clean W(110) surface, reaction Hf(NMe2)4 → C8H23HfN4* + H* (by C-H scission; Hf(NMe2)4 = tetrakis(dimethylamido)hafnium) at a full inhibitor layer of acetylacetone (enol) (bound by Hacac → C5H7O2* + ½ H2; 2.7 per nm²), less one molecule per cell,, lateral cell area: 1.48 nm² by r2SCAN+rVV10 (remark: not checked against measurements) → saddle-point energy relative to the isolated reactants -0.51 eV, barrier height measured from the adsorbed state 0.40 eV, ΔETS = ETS(with inhibitor) − ETS(without inhibitor), best site on each surface 3.10 eV, ΔE_rxn (separated reactants → adsorbed products) -1.48 eV
amorphous Si3N4 surface with 4.3 NH2 nm⁻² and 4.3 NH nm⁻², reaction [C2H3O2]* + HfCp2Me2 → Me* + [C2H3O2]Hf(C5H5)2Me (HfCp2Me2 = bis(cyclopentadienyl)dimethylhafnium) at a full inhibitor layer of acetic acid (bound by AcOH + NH2* → C2H3O2* + NH3; 4.3 per nm²), less one molecule per cell,, lateral cell area: 1.16 nm² by ωB97M-V//r2SCAN+rVV10 (remark: not checked against measurements; its edge-sharing tetrahedra may be unusually reactive; one patch of a glass that a learned potential made; the slab has a lower form) → saddle-point energy relative to the isolated reactants 1.20 eV, barrier height measured from the adsorbed state 2.26 eV, ΔE_rxn (separated reactants → adsorbed products) -1.54 eV, reaction energy from the separated reactants to the separated products -0.75 eV
non-crystalline SiO2 with 4.1 surface OH groups per square nanometer, reaction Ru(tmm)(CO)3 → Ru(tmm)(CO)2* + CO (Ru(tmm)(CO)3 = tricarbonyl(trimethylenemethane)ruthenium) at a full inhibitor layer of acetic acid (bound by AcOH + OH* → C2H3O2* + H2O; 3.4 per nm²), less one molecule per cell,, lateral cell area: 1.45 nm² by HSE06-D3(BJ)//r2SCAN+rVV10 (remark: not checked against measurements; one patch of a glass that a learned potential made; the slab has a lower form) → saddle-point energy relative to the isolated reactants 1.18 eV, barrier height measured from the adsorbed state 1.82 eV, ΔETS = ETS(with inhibitor) − ETS(without inhibitor), best site on each surface 0.23 eV, ΔE_rxn (separated reactants → adsorbed products) 1.00 eV, reaction energy from the separated reactants to the separated products 1.28 eV
amorphous Al2O3 with 7.2 OH per nm², reaction O-H* + MoO2Cl2 → O-MoO2Cl* + HCl at a full inhibitor layer of CF3C2H4SH (bound by CF3C2H4SH + OH* → C3H4SF3* + H2O; 2.7 per nm²), less one molecule per cell,, 1.11 nm² cell by rev-vdW-DF2//r2SCAN+rVV10 (remark: not checked against measurements; from a constrained structure, not a true saddle; one patch of a glass that a learned potential made; the slab has a lower form) → saddle-point energy relative to the isolated reactants 0.08 eV, barrier height measured from the adsorbed state 1.24 eV
clean Ru(0001) surface, reaction Hf(NMe2)4 → Hf(NMe2)3* + NMe2* (Hf(NMe2)4 = tetrakis(dimethylamido)hafnium) at a full inhibitor layer of hexamethyldisilazane (bound by SiMe3(NHSiMe3) → Si2C6H18N* + ½ H2; 1.9 per nm²), lateral cell area: 1.57 nm² by optB88-vdW//r2SCAN+rVV10 (remark: not checked against measurements; an unconfirmed saddle; the inhibitors move aside, over an unknown barrier) → saddle-point energy relative to the isolated reactants 0.51 eV, barrier height measured from the adsorbed state 1.34 eV, ΔETS = ETS(with inhibitor) − ETS(without inhibitor), best site on each surface 3.07 eV